First-principles data

With PBEsol ΔSCF on r2SCAN+rVV10 geometries, we obtain for an N atom (bonded to 2 C and Sn; one of 2 alike) of intact adsorbed Sn(NMe2)4 on (111) surface of iridium with 25% of its fcc hollows occupied by oxygen in a 2×2 superstructure (adsorbed at an areal density of 0.98/nm²) (remark: its lab check passed, but had no case like this; partly dissociated, with a bond stretched by over 18%) a core-level N 1s binding energy (from the Fermi level, calibrated to one measured line) of 397.51 eV.
Calculations on an O atom (bonded to 4 In; 3.56 Å from the defect) at an O vacancy (charge +2; the missing O was bonded to 3 In; nearest metals In at 2.3 Å, In at 2.4 Å, In at 2.5 Å, In at 2.8 Å and Ga at 3.7 Å) in amorphous In-Ga oxide (In:Ga = 3:1) with r²SCAN (remark: not checked against measurements; a learned potential made the glass; without the cell's charged background, about 0.2 eV higher per unit of positive charge; with the core hole its sign may differ) yield an initial-state O 1s binding-energy shift (relative to its element's mean in the defect-free film) of 0.21 eV and an initial-state O 1s binding-energy shift (relative to the same atom without the defect) of 0.09 eV.
Calculations on wurtzite AlN with Mg on 16.7% of the cation sites and Ti on 16.7% of the cation sites ((0001) film at +2% biaxial strain, one quasi-random Al32Mg8Ti8N48 cell) with LDA (remark: not checked against measurements) yield a static permittivity perpendicular to c (at fixed strain) of 10.07 and a static permittivity along c (at fixed strain) of 13.85.
With r2SCAN on HSE06 geometries, we obtain for a N_O-N_O pair in corundum (Al₂O₃) (charge +2, spin 1, about C1 symmetry, nucleus: Al with 5 O at 1.79 to 1.98 Å and 1 N at 2.25 Å, 2.25 Å from the atom with the most spin) a quadrupole coupling eQVzz/h of ²⁷Al of 4.16 MHz and a net spin on the atom (in its Voronoi cell) of 0.026 electrons.
Calculations on NiBr₂ (space group R3̄m, #166) with optB88-vdW//rev-vdW-DF2 (remark: not checked against measurements; open d shells are described poorly without a U) yield a formation energy (from solid Ni and Br₂ gas) of -0.67 eV/atom.
Calculations on the reaction [C5H7O2]* + Mo(C6H6)2 → [C5H7O2]Mo(C6H6)* + C6H6 at a full inhibitor layer of acetylacetone (enol) (bound by Hacac → C5H7O2* + ½ H2; 3.4 per nm²), less one molecule per cell, on bare TiN(100) slab (cell footprint 1.78 nm², gas pressure set to 10 Pa) with transition-state theory on r2SCAN+rVV10 (remark: not checked against measurements; from a constrained structure, not a true saddle; its electronic state is in doubt; the top may be a constrained point on the way into the layer; with estimated vibrations) yield a Arrhenius activation energy of the reaction from the adsorbed state (250 °C) of 1.64 eV, a log10 of the prefactor of the reaction from the adsorbed state in s⁻¹ (250 °C) of 12.7 and a log10 of the rate constant of the reaction from the adsorbed state in s⁻¹ (250 °C) of -3.1.
Calculations on the Cuᵢ defect in CoSi₂ (space group Fm3̄m, #225) with RPBE + defect scattering theory (remark: not checked against measurements) yield a residual resistivity in the dilute limit of 7.51 μΩ cm per at.%.
With HISS + transition-state theory with a kT/h prefactor, we obtain for nitrogen vacancy near the Al₂O₃/Al₀.₂₅Ga₀.₇₅N(0001) interface (4.0 Å into the Al0.25Ga0.75N from interface 1, the Ga face, (0001), of Al0.25Ga0.75N against Al2O3, total charge +2, reaction: H in the N vacancy → the vacancy + H on a nearby anion) (remark: one path at one site in one model; the products have a lower arrangement; not checked against measurements) a log10 of the zero-point-corrected reverse rate per second (at 125 °C) of 3.3 and a log10 of the zero-point-corrected reverse rate per second (at 400 °C) of 7.5.
With CCSD(T)//ωB97X-D3(BJ), we obtain for gaseous HfCl(NH2) (name: amidochlorohafnium) (remark: not checked against measurements; the spin-orbit correction may lower a closed shell slightly too much) a vertical ionization energy of 7.42 eV, an adiabatic ionization energy of 7.08 eV, a vertical electron affinity of 0.52 eV and an adiabatic electron affinity of 0.67 eV.
Calculations on one impact of a neutral 50 eV Ar atom on Si(100)-(2×1), with one Br on each dimer atom (incident at 75° from the normal, on a line that passes 1.68 Å from Br 2.1 Å above the top and 0.29 Å from Br 2.1 Å above the top, slab at 0 K) with r2SCAN molecular dynamics (remark: one trajectory, not a mean) yield a greatest depth of the Ar (below the host's highest atom, negative above it) of -3.80 Å, a closest approach of the projectile to any Br atom of 2.04 Å, a greatest recoil energy of any of the slab's Si atoms of 0.40 eV and a greatest recoil energy of any of the slab's Br atoms of 1.13 eV.
Calculations on a Hf atom (in C16H41HfN4; bonded to 4 N, and to O of the surface) of reacted Hf(NEt2)4 (turned into C16H41HfN4 (with H from the slab, on O)) on α-cristobalite SiO2(101) with 4.9 single silanols per nm² (coverage 0.61 per nm²) with PBEsol ΔSCF on r2SCAN+rVV10 geometries (remark: not checked against measurements; other products may be lower; less sure for a transition metal in a compound) yield a core-level Hf 4f7/2 binding-energy shift (relative to Hf bonded to 4 N in gaseous Hf(NEt2)4) of 0.37 eV.
With r2SCAN+rVV10, we obtain for (cyclopentadienyl)trimethoxohafnium adsorbed on a full inhibitor layer of aniline (bound by aniline → C6H6N* + ½ H2; 2.0 per nm²) on bare W(110) surface (simulation cell cross-section 1.48 nm²) (remark: not checked against measurements) a molecular adsorption energy (negative if bound) of -1.12 eV.
Calculations on Cl⁻ formation from gaseous TiCl₃Br by electron-induced ion-pair dissociation, leaving TiCl₂Br⁺ with PBE0-D3(BJ)//ωB97X-D3(BJ) (remark: not checked against measurements) yield a thermochemical threshold energy at 0 K of 9.15 eV.
With r2SCAN ΔSCF on r2SCAN+rVV10 geometries, we obtain for a Cl atom (in ClH2Si; bonded to Si) of the adsorbed product of the step O-H* + SiH2Cl2 → O-SiH2Cl* + HCl on hydroxylated wurtzite ZnO(0001) (5.6 bridging OH/nm²) (adsorbed at an areal density of 0.92/nm²) (remark: not checked against measurements; the slab has an unscreened polarization field; the product may have lower forms) a core-level Cl 2p3/2 binding-energy shift (relative to Cl bonded to Si in gaseous SiH2Cl2) of -2.89 eV, an initial-state part of the Cl 2p3/2 shift (relative to Cl bonded to Si in gaseous SiH2Cl2) of -1.40 eV and a final-state (screening) part of the Cl 2p3/2 shift (relative to Cl bonded to Si in gaseous SiH2Cl2) of -1.49 eV.
Calculations on the Ir_Si defect in zinc-blende SiGe (an ordered alloy, charge +1, atom: Si with 4 Ge at 2.40 to 2.42 Å, 3.9 Å from the defect) with r2SCAN ΔSCF (remark: such values missed their lab check; one k-point can split like atoms by about 0.3 eV; the frozen core may make Si's shifts 10 to 20% too large) yield a core-level Si 2p binding-energy shift (relative to the perfect crystal) of 0.18 eV, an initial-state part of the Si 2p shift (relative to the perfect crystal) of 0.22 eV and a final-state (screening) part of the Si 2p shift (relative to the perfect crystal) of -0.04 eV.
With HSE06 ΔSCF, we obtain for an In atom (bonded to 3 O at 2.08 to 2.16 Å and 1 N at 2.16 Å; bonded to the added N; 6.0 Å into the amorphous InGa3Zn2O8 from the interface) at an O vacancy with added N (charge -1; 6.2 Å into the amorphous InGa3Zn2O8 from the interface) in a stack of all-amorphous HfO₂-on-InGa₃Zn₂O₈ stack (remark: atoms' shifts narrowly missed their lab check; one small model of the interface; includes a wider rearrangement of the stack) a core-level In 3d binding-energy shift (relative to the mean line inside the amorphous InGa3Zn2O8 without the defect) of -0.07 eV.
With transition-state theory with Eckart tunneling on ωB97M-V//ωB97X-D3(BJ), we obtain for the gas-phase silylation Mo(CH2CHCH2)Cp(CO)2 + SiH4 → Mo(SiH3)Cp(CO)2 + CH3CHCH2 (remark: not checked against measurements; part of the path wasn't followed, so the barrier may be higher) a log10 of the rate constant in cm³ molecule⁻¹ s⁻¹ (100 °C, high-pressure limit) of -29.6, a log10 of the rate constant in cm³ molecule⁻¹ s⁻¹ (200 °C, high-pressure limit) of -26.1, a log10 of the rate constant in cm³ molecule⁻¹ s⁻¹ (300 °C, high-pressure limit) of -23.7 and a log10 of the rate constant in cm³ molecule⁻¹ s⁻¹ (400 °C, high-pressure limit) of -22.0.
With transition-state theory on optB88-vdW//r2SCAN+rVV10, we obtain for methoxo(methyl)bis(methylcyclopentadienyl)hafnium adsorbed on a full inhibitor layer of aniline (bound by aniline + OH* → C6H6N* + H2O; 4.2 per nm²), less one molecule per cell, on amorphous HfO₂ surface with an OH density of 6.7 nm⁻² (simulation cell cross-section 1.19 nm²) (remark: not checked against measurements; one patch of a glass that a learned potential made; with estimated vibrations) a Arrhenius activation energy of molecular desorption (250 °C) of 1.02 eV, a log10 of the rate constant of molecular desorption in s⁻¹ (150 °C) of 6.6, a log10 of the rate constant of molecular desorption in s⁻¹ (250 °C) of 9.0 and a log10 of the rate constant of molecular desorption in s⁻¹ (350 °C) of 10.5.
Calculations on gaseous RuF3⁺ (triplet, cation of: ruthenium trifluoride) with ωB97X-D3(BJ) (remark: a ground state's spin is unsure) yield a harmonic wavenumber (mode 2 of 6 in ascending order) of 137 cm-1, a harmonic wavenumber (mode 3 of 6 in ascending order) of 195 cm-1, a harmonic wavenumber (mode 4 of 6 in ascending order) of 785 cm-1, a harmonic wavenumber (mode 5 of 6 in ascending order) of 791 cm-1 and a harmonic wavenumber (mode 6 of 6 in ascending order) of 801 cm-1.
Calculations on the elementary step CCHCH₂CCCHCHC* + * → CCH₂CHC* + CCHCHC* on Ru(0001) with RPBE//rev-vdW-DF2 (remark: close to its periodic image, so may depend on the cell's size) yield an activation barrier from the adsorbed reactant of 0.88 eV.
With PBE0-D3(BJ)/SMD//B3LYP-D4 with 12 explicit outer waters, we obtain for the substitution of C₆H₅N₃ for H₂O in aqueous [Ru(H₂O)₆]²⁺ to form [Ru(C₆H₅N₃)(H₂O)₅]²⁺ (ligand, in any protonation state: benzotriazole) (remark: the same calculation in ωB97M-V/SMD missed its lab check; the method's mean absolute error on like measurements is 2.2 log units; a structure keeps a stray imaginary mode) a log10 of the binding constant at 25 °C of 10.8.
With r2SCAN+rVV10, we obtain for the (112̄0)-oriented 180° domain wall in ZnSe with the wurtzite structure (armchair inversion domain boundary, -3% biaxial strain perpendicular to the c axis) (remark: not checked against measurements) a wall energy of 225.1 mJ/m², a barrier for the whole wall to move one step of 149.5 mJ/m², a field that removes the barrier for the whole wall to move at 0 K of 27 MV/cm and a change in polarization across the wall of 126.1 μC/cm².
With r²SCAN, we obtain for a Ga_Sn-Sb_Sn pair in rutile SnO₂ (charge 0, atom: Sb with 6 O at 1.98 to 2.03 Å, part of the defect) a Bader charge of Sb (ground state) of 3.05 e.
With r²SCAN, we obtain for a Zn atom (bonded to 5 O; to 4 O without the defect; 3.72 Å from the defect) at interstitial H (charge -1; as H on metal; nearest metals Zn at 1.6 Å, Zn at 1.6 Å, Zn at 2.6 Å, Zn at 2.8 Å and Zn at 3.5 Å) in a-Ga-Zn-O (cation ratio Ga:Zn = 1:2) (remark: such values missed their lab check; a learned potential made the glass; usually not the lowest form at this charge; includes a lasting rearrangement of the glass) a quadrupole coupling C_Q of ⁶⁷Zn of 40.4 MHz and a field-gradient asymmetry η of 0.34.